DFT results

Crystal, Symmetry, System, Method, Remark, Result
hydroxylated monoclinic HfO₂ (1̄11) facet with 2.3 terminal OH and 2.3 μ-OH groups per nm², -, "C atom (in C4H12NSi; bonded to 3 H and C; one of 2 alike) of the adsorbed product of the step O-H* + SiH2(NEt2)2 → O-SiH2(NEt2)* + HNEt2, coverage = 0.76/nm2", r2SCAN on r2SCAN+rVV10 geometries, the product may have lower forms, "Bader charge of C (ground state) 0.01 e; Bader charge of C (with the core hole, counting its charge) -1.10 e; adsorbate's gain of Bader electrons with the core hole (which overstates the charge transfer) 0.11"
clean Cu₂O(111) slab, -, "C atom (in C3H9Si; bonded to 3 H and Si; one of 2 alike) of reacted SiMe3Cl (split into C3H9Si (on Cu and O) and Cl (on Cu)), coverage = 0.81/nm2", r2SCAN on r2SCAN+rVV10 geometries, "another termination may be more stable; the surface is metastable, as it has a lower form; includes a rearrangement of the slab; other products may be lower", "Bader charge of C (ground state) -0.85 e; Bader charge of C (with the core hole, counting its charge) -1.47 e; adsorbate's gain of Bader electrons with the core hole (which overstates the charge transfer) 0.17; range of the initial-state C 1s shifts over the like atoms (highest less lowest) 0.21 eV"
chlorinated alpha-Al₂O₃ (0001) with 5.1 terminal Cl per nm² plus 5.1 bridging OH per nm², -, "C atom (in C4H10AlO; bonded to 3 H and Al) of the adsorbed product of the step O-H* + AlMe2(OiPr) → O-AlMe(OiPr)* + CH4, coverage = 0.73/nm2", r2SCAN on r2SCAN+rVV10 geometries, the product may have lower forms, "Bader charge of C (ground state) -0.78 e; Bader charge of C (with the core hole, counting its charge) -1.42 e; adsorbate's gain of Bader electrons with the core hole (which overstates the charge transfer) 0.15"
(101) surface of α-cristobalite SiO₂ with a single-silanol density of 4.9 nm⁻², -, "C atom (in C8H19HfN2O2; bonded to 2 O and C) of the adsorbed product of the step O-Hf(NEtMe)3* + AcOH → O-Hf(NEtMe)2(OAc)* + HNEtMe (earlier: Hf(NEtMe)4 binds at O-H and loses NEtMe as HNEtMe), coverage = 0.61/nm2", r2SCAN on r2SCAN+rVV10 geometries, "the product may have lower forms; less sure, as electrons probably drifted into a level that the hole pulls down", "Bader charge of C (with the core hole, counting its charge) 0.40 e; adsorbate's gain of Bader electrons with the core hole (which overstates the charge transfer) 0.10"
uncovered (110) face of tungsten, -, "C atom (in C8H10O2Ru; bonded to 3 H and C; one of 2 alike) of the adsorbed product of the step Ru(dmbd)(CO)3 → Ru(dmbd)(CO)2* + CO* (dmbd = 2,3-dimethylbutadiene), coverage = 0.88/nm2", r2SCAN on r2SCAN+rVV10 geometries, the product may have lower forms, "Bader charge of C (ground state) 0.05 e; Bader charge of C (with the core hole, counting its charge) -1.14 e; adsorbate's gain of Bader electrons with the core hole (which overstates the charge transfer) 0.68"
O(2×1)/Mo(110) with threefold-hollow adsorption at θ_O = 0.5, -, "C atom (bonded to 3 H and N; one of 2 alike) of intact adsorbed SiH3(NMe2), coverage = 0.89/nm2", r2SCAN on r2SCAN+rVV10 geometries, "at best metastable, as a reacted form is lower", Bader charge of C (ground state) 0.37 e
β-Si₃N₄ (0001) surface without adsorbates, -, "C atom (bonded to 3 H and C; 3.5 Å above the adsorbate-free surface's top heavy atom; one of 3 alike) of intact adsorbed Si(OEt)4, coverage = 0.67/nm2", r2SCAN on r2SCAN+rVV10 geometries, "the surface is metastable, as it has a lower form; partly dissociated, with a bond stretched by over 18%", "Bader charge of C (ground state) 0.05 e; Bader charge of C (with the core hole, counting its charge) -1.09 e; adsorbate's gain of Bader electrons with the core hole (which overstates the charge transfer) 0.10; range of the initial-state C 1s shifts over the like atoms (highest less lowest) 0.17 eV"
adsorbate-free (100) surface of Si₀.₅Ge₀.₅ with p(2×2)-ordered tilted dimers, -, "C atom (in C2H6N; bonded to 3 H and N; one of 2 alike) of reacted HfCp(NMe2)3 (split into C9H17HfN2 (on Ge) and C2H6N (on Si)), coverage = 0.82/nm2", r2SCAN on r2SCAN+rVV10 geometries, one random arrangement of the alloy; other products may be lower, "Bader charge of C (ground state) 0.40 e; Bader charge of C (with the core hole, counting its charge) -0.76 e; adsorbate's gain of Bader electrons with the core hole (which overstates the charge transfer) 0.16; range of the initial-state C 1s shifts over the like atoms (highest less lowest) 0.08 eV"
HfZrO₄ (HZO), Pc, "C_O–Ga_Hf, polar orthorhombic phase, Hf and Zr in alternate (001) planes, charge +3, on the O site with 2 Zr at 2.04 to 2.16 Å and 1 Hf at 2.13 Å, atom: C with 3 O at 1.41 to 1.44 Å, 1 Ga at 1.94 Å, 1 Hf at 2.82 Å and 1 Zr at 2.84 Å, part of the defect", r2SCAN, -, Bader charge of C (ground state) 1.22 e
TiN(111) with a mixed O/OH termination (O:OH = 2:1) filling all sites of the next N layer, -, "C atom (in CHF2; bonded to H and 2 F, and to O of the surface) of reacted CF2 (turned into CHF2 (with H from the slab, on O)), coverage = 1.08/nm2", r2SCAN on r2SCAN+rVV10 geometries, an idealized termination; other products may be lower, "Bader charge of C (ground state) 1.75 e; Bader charge of C (with the core hole, counting its charge) 0.65 e; adsorbate's gain of Bader electrons with the core hole (which overstates the charge transfer) 0.98"